DFT results

- hydroxylated α-cristobalite SiO₂(101) (single silanols, 4.9 OH/nm²), O atom (in C6H20HfN3O3Sn; bonded to Sn and Hf; accepting an H bond from O) of the adsorbed product of the step Hf-O-H* + Sn(NMe2)4 → Hf-O-Sn(NMe2)3* + HNMe2 (earlier: HfCl4 binds at O-H and loses Cl as HCl, then H2O replaces the grafted group's Cl with OH, releasing HCl (three times)), surface concentration Γ = 0.61 nm⁻²: r2SCAN on r2SCAN+rVV10 geometries (remark: the product may have lower forms) Q_Bader of O (ground state) -1.27 e, Bader charge on O in the core-hole state, including the charge of the hole -0.77 e, change in adsorbate Bader electron population from the ground state to the core-hole state (overestimates electron transfer) 0.14